DFT results

substitutional Hf at the Mo site 4.6 Å below the Mo/Si-terminated (110) surface of tetragonal MoSi₂ was studied in r2SCAN+rVV10 on rescaled rev-vdW-DF2 geometries (remark: the same calculation in rev-vdW-DF2 missed its lab check on pure metals), where its ΔE_sub (Hf from Hf(s), Mo to Mo(s)) equals 1.16 eV. a single Ir-for-Ti substitution 1.0 Å deep in the Si-terminated C49-TiSi₂(021) slab (lattice parameters a < c < b) was studied in RPBE on rescaled rev-vdW-DF2 geometries (remark: the same calculation in rev-vdW-DF2 missed its lab check on pure metals; the real surface would probably be partly covered by its own adatoms), where its ΔE_sub (Ir from Ir(s), Ti to Ti(s)) equals 0.35 eV and its segregation energy ΔE_seg referenced to a like site 4.5 Å beneath the surface (negative values favour this site) equals -1.69 eV. Sn in place of one Ti atom 3.1 Å below the Si/Ti-terminated TiSi(210) surface (axes b < c < a) was studied in BEEF-vdW on rescaled rev-vdW-DF2 geometries (remark: the same calculation in rev-vdW-DF2 missed its lab check on pure metals), where its substitutional energy of Sn at the Ti site (reference states: crystalline α-Sn and Ti) equals 4.03 eV and its segregation energy ΔE_seg referenced to a like site 5.1 Å beneath the surface (negative values favour this site) equals -0.63 eV.